Pd in Fm-3m, no. 225, tensile loading in the [100] direction, uniaxial stress state / DFT-r2SCAN (remark: a lower, probably false magnetic state was set aside) / E_strain at tensile strain ε = 1% 0.3 meV/atom / E_strain at tensile strain ε = 2.5% 2.0 meV/atom / E_strain at tensile strain ε = 5% 8.1 meV/atom
a-In–Ga–Zn–O with cation ratio In:Ga:Zn = 2:3:1, O atom (bonded to 2 In, 1 Ga and 1 Zn; 3.10 Å from the defect) at an O vacancy holding one H (charge +1; as H on metal; the missing O was bonded to 2 In and 2 Ga; nearest metals Ga at 1.9 Å, In at 2.3 Å, Ga at 2.5 Å, In at 2.8 Å and Ga at 3.6 Å) / LAK on r2SCAN geometries (remark: such values missed their lab check; a learned potential made the glass) / NQCC C_Q for ¹⁷O -2.16 MHz